First-principles data

Within r2SCAN, an In atom (bonded to 5 O; to 4 O without the defect; 2.98 Å from the defect) at interstitial H (charge -1; as a hydroxyl; nearest metals Ga at 2.6 Å, Ga at 2.7 Å, Zn at 2.8 Å, In at 2.9 Å and In at 3.0 Å) in amorphous InGaZnO4 of low density (5.53 g/cm³) (remark: such values missed their lab check, which had only other elements; a learned potential made the glass; metals trap two of the electrons, and in HSE06 such forms are almost never as stable as charge +1; includes a lasting rearrangement of the glass) is found to have a ¹¹⁵In nuclear quadrupole coupling constant (C_Q) of -174 MHz and an asymmetry ηQ of the quadrupole coupling tensor of 0.55.